r2SCAN+rVV10+SOC predicts that Cr₂Ir (Cmcm, #63) has a density of electronic states g(E) within roughly 0.2 eV on either side of the Fermi level of 1.033 states/eV per atom.

BEEF-vdW gives WMo₈ (I4/mmm, #139) a density of electronic states g(E) within roughly 0.2 eV on either side of the Fermi level of 0.620 states/eV per atom.

DFT-HSE06 predicts that CaAg₂Ge₂ (I4/mmm, #139) has a density of electronic states g(E) within roughly 0.2 eV on either side of the Fermi level of 0.252 states/eV per atom.

DFT-PBEsol predicts that SrLaIr (Cmcm) has a density of electronic states g(E) within roughly 0.2 eV on either side of the Fermi level of 0.702 states/eV per atom, a polycrystalline shear modulus in the Voigt-Reuss-Hill approximation of 14.87 GPa, an E_Hill of 39.42 GPa, a Hill-averaged Poisson ratio of 0.325, an aggregate compressional wave velocity VP of 2.802 km/s and a S-wave velocity of the polycrystalline material of 1.427 km/s.